According to rev-vdW-DF2, the reaction HCOOH* → HCO* + OH* on Ru(10-15) precovered with 2.4 Me-amd per nm² (1.69 nm² cell, Me-amd: N,N'-dimethylacetamidinate) (remark: this method missed its lab check on clean surfaces' barriers; an adsorbed state may be short-lived) has a reverse activation barrier from the separately adsorbed products of 1.31 eV. At the RPBE//rev-vdW-DF2 level, the transfer of one hydrogen atom from CHC* to the surface, leaving C2*, on Al/Rh-terminated RhAl(110) at an initial coverage of 15.8 Al* per nm² (A = 1.01 nm²) (remark: the surface itself rearranges) shows a reverse activation barrier from the separately adsorbed products of 1.14 eV and a transition-state energy relative to that on the clean surface, both referenced to the gas phase of 0.79 eV. At the rev-vdW-DF2 level, SiH₂Cl₂* → SiHCl₂* + H*, Co/Si-terminated CoSi(100), 1.3 iPr-amd nm⁻² precoverage (1.56 nm² cell, iPr-amd: N,N'-diisopropylacetamidinate) (remark: this method missed its lab check on clean surfaces' barriers) shows a reverse activation barrier from the separately adsorbed products of 0.49 eV and an energy of the activated complex relative to the reactant in the gas phase of -1.52 eV. At the rev-vdW-DF2 level, SiH₃CH₃* → SiH₂CH₃* + H* on tetragonal MoSi₂(112), Si-terminated, 1.8 C₆H₆ nm⁻² precoverage (A = 1.65 nm²) (remark: this method missed its lab check on clean surfaces' barriers; an adsorbed state may be short-lived) shows a reverse activation barrier from the separately adsorbed products of 1.20 eV.